{"compound": "Mg-for-Al substitution in the TiN(001)/a-Al2O3/TiN(001) stack (excess O: 5.2 nm⁻²)", "system": "2.4 Å from the outermost atomic plane of the electrode at interface 1, coordinated by 1 N and 5 O, 8.6×10¹³ cm⁻²", "method": "r2SCAN", "remark": "one site in one model", "number of electrons transferred from the defect to the electrode (Bader)": -0.38, "nearest-neighbour distance of the Mg atom (Mg–O) [Å]": 1.990, "Bader charge of the Mg atom [e]": 1.76}
{"compound": "Al-for-Zr substitution in the TiN(001)/a-ZrO2/TiN(001) stack (excess O: 5.2 nm⁻²)", "system": "2.5 Å from the outermost atomic plane of the electrode at interface 1, coordinated by 1 N and 6 O, 8.6×10¹³ cm⁻²", "method": "r2SCAN", "remark": "one site in one model", "number of electrons transferred from the defect to the electrode (Bader)": -0.37, "nearest-neighbour distance of the Al atom (Al–O) [Å]": 1.760, "Bader charge of the Al atom [e]": 2.58}
{"compound": "substitutional Hf at the Al site in an amorphous Al2O3 stack between Mo(110) electrodes with 6.2 extra O/nm²", "system": "2.3 Å from the electrode's outer plane at interface 1, at a site bonded to 5 O, 8.9×10¹³ per cm²", "method": "HSE06", "remark": "one site in one model", "number of electrons transferred from the defect to the electrode (Bader)": 0.47, "Bader charge of the Hf atom [e]": 2.60}